DFT results

zinc-blende SnC in F-43m, (110) surface, 7.1 Å film, hydrogen-capped
functional: PBEsol
distance between the slab's top and bottom atomic planes, not counting H: 5.327 Å
closest contact distance among atoms other than hydrogen: 2.158 Å

orthorhombic SiGe in No. 51, (001)-oriented surface, 22.0-Å-thick slab passivated with hydrogen
functional: LDA
distance between the slab's top and bottom atomic planes, not counting H: 20.50 Å
closest contact distance among atoms other than hydrogen: 2.351 Å

hexagonal-diamond germanium in No. 194, (10-11)-oriented surface, 14.0-Å-thick slab passivated with hydrogen
functional: PBE
distance between the slab's top and bottom atomic planes, not counting H: 13.77 Å
closest contact distance among atoms other than hydrogen: 2.467 Å

trigonal Si2GeSn in No. 156, (11-20)-oriented surface, 6.2-Å-thick slab passivated with hydrogen
functional: r2SCAN
distance between the slab's top and bottom atomic planes, not counting H: 4.213 Å
closest contact distance among atoms other than hydrogen: 2.397 Å

monoclinic SnGeSi in No. 12, (100)-oriented surface, 18.6-Å-thick slab passivated with hydrogen
functional: PBEsol
distance between the slab's top and bottom atomic planes, not counting H: 16.42 Å
closest contact distance among atoms other than hydrogen: 2.351 Å

monoclinic Ge4Si in No. 12, (100)-oriented surface, 11.6-Å-thick slab passivated with hydrogen
functional: PBE
distance between the slab's top and bottom atomic planes, not counting H: 10.44 Å
closest contact distance among atoms other than hydrogen: 2.367 Å

alpha-elemental tin in No. 227, (110)-oriented surface, 11.8-Å-thick slab passivated with hydrogen
functional: LDA
distance between the slab's top and bottom atomic planes, not counting H: 9.036 Å
closest contact distance among atoms other than hydrogen: 2.779 Å

orthorhombic SnSi2Ge3 in No. 44, (010)-oriented surface, 6.1-Å-thick slab passivated with hydrogen
functional: PBEsol
distance between the slab's top and bottom atomic planes, not counting H: 4.216 Å
closest contact distance among atoms other than hydrogen: 2.384 Å

rhombohedral Ge3Sn in No. 160, (11-20)-oriented surface, 8.5-Å-thick slab passivated with hydrogen
functional: PBE
distance between the slab's top and bottom atomic planes, not counting H: 6.497 Å
closest contact distance among atoms other than hydrogen: 2.477 Å

Si5C in I-4m2, (100) surface, 5.3 Å film, hydrogen-capped
functional: PBEsol
distance between the slab's top and bottom atomic planes, not counting H: 3.853 Å
closest contact distance among atoms other than hydrogen: 1.897 Å

2H-carborundum, (10-10)-oriented surface, 13.3-Å-thick slab passivated with hydrogen
functional: r2SCAN
distance between the slab's top and bottom atomic planes, not counting H: 11.49 Å
closest contact distance among atoms other than hydrogen: 1.869 Å

monoclinic Si (elemental silicon) in No. 12, (001)-oriented surface, 7.9-Å-thick slab passivated with hydrogen
functional: PBEsol
distance between the slab's top and bottom atomic planes, not counting H: 7.812 Å
closest contact distance among atoms other than hydrogen: 2.298 Å

trigonal SnSi3 in No. 164, (10-10)-oriented surface, 14.0-Å-thick slab passivated with hydrogen
functional: PBE
distance between the slab's top and bottom atomic planes, not counting H: 12.02 Å
closest contact distance among atoms other than hydrogen: 2.371 Å

zinc-blende SnGe, (110)-oriented surface, 4.3-Å-thick slab passivated with hydrogen
functional: PBEsol
distance between the slab's top and bottom atomic planes, not counting H: 2.106 Å
closest contact distance among atoms other than hydrogen: 2.607 Å

tetragonal SnSi2 in No. 141, (100)-oriented surface, 6.1-Å-thick slab passivated with hydrogen
functional: PBEsol
distance between the slab's top and bottom atomic planes, not counting H: 4.217 Å
closest contact distance among atoms other than hydrogen: 2.333 Å

orthorhombic Sn2SiGe in No. 44, (110)-oriented surface, 8.3-Å-thick slab passivated with hydrogen
functional: PBE
distance between the slab's top and bottom atomic planes, not counting H: 7.696 Å
closest contact distance among atoms other than hydrogen: 2.440 Å

rhombohedral SnSiGe2 in No. 160, (11-20)-oriented surface, 6.3-Å-thick slab passivated with hydrogen
functional: PBE
distance between the slab's top and bottom atomic planes, not counting H: 4.326 Å
closest contact distance among atoms other than hydrogen: 2.418 Å

trigonal SnGe2 in No. 164, (10-11)-oriented surface, 6.9-Å-thick slab passivated with hydrogen
functional: PBEsol
distance between the slab's top and bottom atomic planes, not counting H: 4.391 Å
closest contact distance among atoms other than hydrogen: 2.450 Å

monoclinic GeSi2 in No. 12, (010)-oriented surface, 7.8-Å-thick slab passivated with hydrogen
functional: PBEsol
distance between the slab's top and bottom atomic planes, not counting H: 5.831 Å
closest contact distance among atoms other than hydrogen: 2.342 Å

orthorhombic Ge2Si in No. 31, (100)-oriented surface, 4.0-Å-thick slab passivated with hydrogen
functional: PBE
distance between the slab's top and bottom atomic planes, not counting H: 1.968 Å
closest contact distance among atoms other than hydrogen: 2.403 Å

trigonal Si3Ge2Sn in No. 156, (11-20)-oriented surface, 4.0-Å-thick slab passivated with hydrogen
functional: PBEsol
distance between the slab's top and bottom atomic planes, not counting H: 2.198 Å
closest contact distance among atoms other than hydrogen: 2.348 Å

cubic diamond (carbon), (111)-oriented surface, 6.2-Å-thick slab passivated with hydrogen
functional: PBEsol
distance between the slab's top and bottom atomic planes, not counting H: 4.576 Å
closest contact distance among atoms other than hydrogen: 1.529 Å

monoclinic SnGe5 in No. 12, (001)-oriented surface, 10.7-Å-thick slab passivated with hydrogen
functional: PBE
distance between the slab's top and bottom atomic planes, not counting H: 10.17 Å
closest contact distance among atoms other than hydrogen: 2.484 Å

Si3CGe2 in I-4m2, (100) surface, 5.5 Å film, hydrogen-capped
functional: PBEsol
distance between the slab's top and bottom atomic planes, not counting H: 3.934 Å
closest contact distance among atoms other than hydrogen: 1.988 Å